OH-terminated amorphous SiO2 (4.1 OH nm⁻²), reaction O-H* + O-B(OEt)2* → (O)2B(OEt)* + EtOH (later ligand exchange; following O-H* + B(OEt)3 → O-B(OEt)2* + EtOH; the grafted B is bonded to one O of the surface), 1.45 nm² surface cell | transition-state theory on HSE06-D3(BJ)//r²SCAN+rVV10 (remark: r2SCAN+rVV10 missed its lab check on barriers; one patch of a glass that a learned potential made) | common logarithm of the barrier-crossing rate coefficient in s⁻¹ at 100 °C -0.7 | common logarithm of the barrier-crossing rate coefficient in s⁻¹ at 200 °C 1.8 | common logarithm of the barrier-crossing rate coefficient in s⁻¹ at 300 °C 3.4 | common logarithm of the barrier-crossing rate coefficient in s⁻¹ at 400 °C 4.6
otherwise bare GaN(10-10), reaction In(CH3)2* + H* → InCH3* + CH4(g) (elimination from an adsorbed fragment; the group's CH3 leaves with the other site's H) at two bonded surface atoms (Ga-H and N-In(CH3)2), surface cell area 1.32 nm² | transition-state theory on r²SCAN+rVV10 (remark: not checked against measurements; the surface rearranged as it relaxed) | base-10 logarithm of the barrier-crossing rate constant in s⁻¹ at 700 °C 1.1 | base-10 logarithm of the barrier-crossing rate constant in s⁻¹ at 900 °C 3.2 | base-10 logarithm of the barrier-crossing rate constant in s⁻¹ at 1100 °C 4.8
otherwise H-covered InN(0001)-2×2 with N adatoms, reaction C2H5* + H* → C2H6(g) (recombinative desorption) at an adatom and the nearest rest atom (N-C2H5 and In-H), 1.30 nm² cell | transition-state theory on r²SCAN+rVV10 (remark: this method missed its lab check on barriers) | base-10 logarithm of the barrier-crossing rate constant in s⁻¹ at 400 °C -14.1 | base-10 logarithm of the barrier-crossing rate constant in s⁻¹ at 550 °C -8.9 | base-10 logarithm of the barrier-crossing rate constant in s⁻¹ at 700 °C -5.3
(NH2 + H)/AlN(10-10) at a coverage of one NH2 on each surface Al and one H on each surface N, reaction N-H* + AlH3(NEtMe2) → N-AlH2(NEtMe2)* + H2 (first ligand exchange), 0.93 nm² surface cell | transition-state theory on r²SCAN+rVV10 (remark: this method missed its lab check on barriers; a higher saddle may lie on the way) | base-10 logarithm of the forward reaction rate constant (s⁻¹) from the adsorbed complex at 100 °C 3.3 | base-10 logarithm of the forward reaction rate constant (s⁻¹) from the adsorbed complex at 200 °C 5.3 | base-10 logarithm of the forward reaction rate constant (s⁻¹) from the adsorbed complex at 300 °C 6.6 | base-10 logarithm of the forward reaction rate constant (s⁻¹) from the adsorbed complex at 400 °C 7.5
IrO2 (110) surface, no adsorbates, etch step *OH + *OH → *O + H2O(g) (H2O forming from OH and a neighbouring OH; once the site has reacted with 2 HCl), surface unit cell of 1.20 nm² | transition-state theory on RPBE//r²SCAN+rVV10 (remark: not checked against measurements; the initial surface may have a lower form; the products lie above the transition state) | log10 of the first-order rate constant k (s⁻¹) for crossing the barrier at 25 °C -23.2 | log10 of the first-order rate constant k (s⁻¹) for crossing the barrier at 250 °C -7.2 | log10 of the first-order rate constant k (s⁻¹) for crossing the barrier at 600 °C 1.4
β-phase Si3N4 (0001) surface functionalized with OH at 6.0 groups/nm² and NH at 6.0 groups/nm², etch step (*N)SiF3 + HF(g) + H2O(g) → *NH + H2O(g) + SiF4(g) (HF breaking the last Si-N back bond, with H2O as the proton's relay; once the site has reacted with 2 HF), 1.50 nm² supercell | transition-state theory on r²SCAN+rVV10 (remark: this method missed its lab check on barriers; the adsorbed state has already changed a bond; the reference surface relaxed to a lower form; the surface is metastable, as it has a lower form) | log10 k (k in s⁻¹, reaction from the adsorbed state, 25 °C) -8.3 | log10 k (k in s⁻¹, reaction from the adsorbed state, 250 °C) 0.2 | log10 k (k in s⁻¹, reaction from the adsorbed state, 600 °C) 4.8
hydroxylated (0001) surface of hexagonal La2O3 with 10.0 OH groups per nm², reaction O-H* + O-Zr(NEtMe)3* → (O)2Zr(NEtMe)2* + HNEtMe (later ligand exchange; following O-H* + Zr(NEtMe)4 → O-Zr(NEtMe)3* + HNEtMe; the grafted Zr is bonded to one O and one OH of the surface), surface cell area 1.20 nm² | transition-state theory on RPBE//r²SCAN+rVV10 (remark: r2SCAN+rVV10 missed its lab check on barriers) | base-10 logarithm of the barrier-crossing rate constant in s⁻¹ at 100 °C 7.8 | base-10 logarithm of the barrier-crossing rate constant in s⁻¹ at 200 °C 8.8 | base-10 logarithm of the barrier-crossing rate constant in s⁻¹ at 300 °C 9.5 | base-10 logarithm of the barrier-crossing rate constant in s⁻¹ at 400 °C 10.0
otherwise clean silicon (001)-(2×1) surface, reaction SiH2Cl* → SiHCl* + H* (decomposition of an adsorbed fragment; the group's H moves to a surface Si atom that is three or more bonds from its site, and its Si atom bonds to a surface Si atom that is two bonds from its site) at the two atoms of one dimer (Si-SiH2Cl and Si-Cl), surface cell area 2.36 nm² | transition-state theory on r²SCAN+rVV10 (remark: this method missed its lab check on barriers; a bare dimer is flat rather than buckled in some state; a spin crossing wasn't calculated; may be too high, as neighbouring dimers tilt alike at a saddle; the reference surface relaxed to a lower form) | base-10 logarithm of the barrier-crossing rate constant in s⁻¹ at 400 °C 6.1 | base-10 logarithm of the barrier-crossing rate constant in s⁻¹ at 600 °C 7.6